Compound; Symmetry; Method; Result
Cu2GaZn; Fm-3m, #225; r2SCAN meta-GGA; "electrons per atom (filled shells, Cu 3d) 9.8; band centre from the Fermi level (filled shells, Cu 3d) -3.89 eV; electrons per atom (filled shells, Zn 3d) 10; band centre from the Fermi level (filled shells, Zn 3d) -8.16 eV; electrons per atom (filled shells, Ga 4s) 1.4; band centre from the Fermi level (filled shells, Ga 4s) -7.61 eV"
MgZnSn2; P4/mmm; r2SCAN meta-GGA; "electrons per atom (filled shells, Zn 3d) 10; band centre from the Fermi level (filled shells, Zn 3d) -7.59 eV; electrons per atom (filled shells, Sn 5s) 1.7; band centre from the Fermi level (filled shells, Sn 5s) -7.09 eV; electrons per atom (filled shells, Sn 5p) 3.1; band centre from the Fermi level (filled shells, Sn 5p) -3.33 eV"
As2La6S3Si; C2/m, #12; r2SCAN+rVV10; "electrons per atom (filled shells, La 5d) 2.0; electrons per atom (filled shells, La 4f) 0.2; band centre from the Fermi level (filled shells, La 4f) -2.21 eV; electrons per atom (filled shells, Si 3p) 3.0; band centre from the Fermi level (filled shells, Si 3p) -1.23 eV; electrons per atom (filled shells, As 4s) 1.5"
Ga3Nd5; I4/mcm, #140; r2SCAN meta-GGA; "electrons per atom (filled shells, Nd 5d) 2.1; band centre from the Fermi level (filled shells, Nd 5d) -1.37 eV; electrons per atom (filled shells, Ga 4s) 1.2; band centre from the Fermi level (filled shells, Ga 4s) -6.00 eV; electrons per atom (filled shells, Ga 4p) 2.3; band centre from the Fermi level (filled shells, Ga 4p) -1.44 eV"
NiGaGe; F-43m; r2SCAN meta-GGA; "electrons per atom (filled shells, Ni 3d) 8.9; band centre from the Fermi level (filled shells, Ni 3d) -2.43 eV; electrons per atom (filled shells, Ga 4s) 1.2; band centre from the Fermi level (filled shells, Ga 4s) -6.88 eV; electrons per atom (filled shells, Ga 4p) 2.1; band centre from the Fermi level (filled shells, Ga 4p) -4.49 eV"
Au4CrPd3; Immm, #71; r2SCAN meta-GGA; "electrons per atom (filled shells, Cr 3d) 4.9; band centre from the Fermi level (filled shells, Cr 3d) -1.54 eV; electrons per atom (filled shells, Pd 4d) 9.4; band centre from the Fermi level (filled shells, Pd 4d) -2.40 eV; electrons per atom (filled shells, Au 5d) 9.7; band centre from the Fermi level (filled shells, Au 5d) -4.24 eV"
Ca4Pt4Si3; C2/c; r2SCAN meta-GGA; "electrons per atom (filled shells, Pt 5d) 9.2; band centre from the Fermi level (filled shells, Pt 5d) -3.90 eV; electrons per atom (filled shells, Si 3p) 3.4; band centre from the Fermi level (filled shells, Si 3p) -3.49 eV"
CsMoRbS2Se; C2/m, #12; r2SCAN+rVV10; "electrons per atom (filled shells, Se 4p) 4.8; band centre from the valence band top (filled shells, Se 4p) -2.80 eV; electrons per atom (filled shells, S 3p) 4.7; band centre from the valence band top (filled shells, S 3p) -3.73 eV"
In3Sr3Zn8; Immm, #71; r2SCAN meta-GGA; "electrons per atom (filled shells, Zn 3d) 10; band centre from the Fermi level (filled shells, Zn 3d) -7.44 eV; electrons per atom (filled shells, In 5s) 1.4; band centre from the Fermi level (filled shells, In 5s) -5.44 eV; electrons per atom (filled shells, In 5p) 2.9; band centre from the Fermi level (filled shells, In 5p) -2.61 eV"
F6OsRb2; P-3m1, #164; r2SCAN meta-GGA; "electrons per atom (filled shells, Rb 4p) 6.0; band centre from the valence band top (filled shells, Rb 4p) -10.49 eV; electrons per atom (filled shells, Os 5d) 5.4; band centre from the valence band top (filled shells, Os 5d) -4.02 eV; electrons per atom (filled shells, F 2p) 5.6; band centre from the valence band top (filled shells, F 2p) -5.56 eV"
Ag2Mg3Zn5; P-1, #2; r2SCAN meta-GGA; "electrons per atom (filled shells, Ag 4d) 9.9; band centre from the Fermi level (filled shells, Ag 4d) -5.45 eV; electrons per atom (filled shells, Zn 3d) 10; band centre from the Fermi level (filled shells, Zn 3d) -7.80 eV"
CeF8Li2Lu; I-4, #82; r2SCAN+U; "electrons per atom (filled shells, Ce 5d) 0.9; band centre from the valence band top (filled shells, Ce 5d) -6.50 eV; electrons per atom (filled shells, Ce 4f) 1.2; band centre from the valence band top (filled shells, Ce 4f) -0.33 eV; electrons per atom (filled shells, Lu 5d) 0.9; band centre from the valence band top (filled shells, Lu 5d) -6.53 eV"
Au2SnZn; P21/m, #11; r2SCAN meta-GGA; "electrons per atom (filled shells, Au 5d) 9.7; band centre from the Fermi level (filled shells, Au 5d) -4.92 eV; electrons per atom (filled shells, Zn 3d) 10; band centre from the Fermi level (filled shells, Zn 3d) -7.73 eV; electrons per atom (filled shells, Sn 5s) 1.8; band centre from the Fermi level (filled shells, Sn 5s) -6.89 eV"
Cs2Te3Ti; Cmcm, #63; r2SCAN+rVV10; "electrons per atom (filled shells, Te 5p) 4.8; band centre from the valence band top (filled shells, Te 5p) -1.88 eV"
Ti2MnIr2AuAl2; P-4m2; r2SCAN meta-GGA; "electrons per atom (filled shells, Ti 3d) 2.9; band centre from the Fermi level (filled shells, Ti 3d) -2.85 eV; electrons per atom (filled shells, Mn 3d) 6.1; band centre from the Fermi level (filled shells, Mn 3d) -1.54 eV; electrons per atom (filled shells, Ir 5d) 8.1; band centre from the Fermi level (filled shells, Ir 5d) -3.65 eV"
K2Ag2GeSe4; Fddd; r2SCAN+rVV10; "electrons per atom (filled shells, K 3p) 6.0; band centre from the valence band top (filled shells, K 3p) -13.54 eV; electrons per atom (filled shells, Ag 4d) 9.8; band centre from the valence band top (filled shells, Ag 4d) -3.37 eV; electrons per atom (filled shells, Ge 4s) 1.3; band centre from the valence band top (filled shells, Ge 4s) -9.32 eV"
AlAu3BaGa; Cmcm, #63; r2SCAN meta-GGA; "electrons per atom (filled shells, Ga 4p) 2.6; band centre from the Fermi level (filled shells, Ga 4p) -3.25 eV; electrons per atom (filled shells, Al 3p) 2.5; band centre from the Fermi level (filled shells, Al 3p) -3.33 eV"
CaCoGe2Rh; I-4m2, #119; r2SCAN meta-GGA; "electrons per atom (filled shells, Co 3d) 8.0; band centre from the Fermi level (filled shells, Co 3d) -1.68 eV; electrons per atom (filled shells, Rh 4d) 8.5; band centre from the Fermi level (filled shells, Rh 4d) -3.14 eV; electrons per atom (filled shells, Ge 4s) 1.5; band centre from the Fermi level (filled shells, Ge 4s) -9.24 eV"
C18H24F12N8NiP2; P-1, #2; r2SCAN+rVV10; "electrons per atom (filled shells, N 2p) 3.0; band centre from the valence band top (filled shells, N 2p) -6.37 eV; electrons per atom (filled shells, H 1s) 0.6; band centre from the valence band top (filled shells, H 1s) -6.54 eV; electrons per atom (filled shells, F 2p) 5.6; band centre from the valence band top (filled shells, F 2p) -5.60 eV"
BiCs5Mo4O16; C2/c, #15; r2SCAN meta-GGA; "electrons per atom (filled shells, Cs 5p) 5.9; band centre from the valence band top (filled shells, Cs 5p) -6.04 eV; electrons per atom (filled shells, Bi 6s) 1.8; band centre from the valence band top (filled shells, Bi 6s) -7.71 eV; electrons per atom (filled shells, Bi 6p) 1.2; band centre from the valence band top (filled shells, Bi 6p) -3.56 eV"
Ca3Ce2TiAs6; C2/m; r2SCAN meta-GGA; "electrons per atom (filled shells, Ce 5d) 2.3; electrons per atom (filled shells, Ce 4f) 1.0; band centre from the valence band top (filled shells, Ce 4f) -0.68 eV; electrons per atom (filled shells, Ti 3d) 2.6; band centre from the valence band top (filled shells, Ti 3d) -1.89 eV; electrons per atom (filled shells, As 4s) 1.6"
La4NZn2; C2/m, #12; r2SCAN meta-GGA; "electrons per atom (filled shells, N 2p) 3.9; band centre from the Fermi level (filled shells, N 2p) -3.02 eV"
CrF6Xe; P21/c, #14; r2SCAN+U+rVV10; "electrons per atom (filled shells, Cr 3d) 3.7; band centre from the valence band top (filled shells, Cr 3d) -3.33 eV; electrons per atom (filled shells, Xe 5p) 4.6; band centre from the valence band top (filled shells, Xe 5p) -2.59 eV; electrons per atom (filled shells, F 2p) 5.5; band centre from the valence band top (filled shells, F 2p) -3.27 eV"
Au12MnPd3; P4/mmm, #123; r2SCAN meta-GGA; "electrons per atom (filled shells, Mn 3d) 5.4; band centre from the Fermi level (filled shells, Mn 3d) -3.75 eV; electrons per atom (filled shells, Pd 4d) 9.5; band centre from the Fermi level (filled shells, Pd 4d) -2.03 eV; electrons per atom (filled shells, Au 5d) 9.7; band centre from the Fermi level (filled shells, Au 5d) -4.28 eV"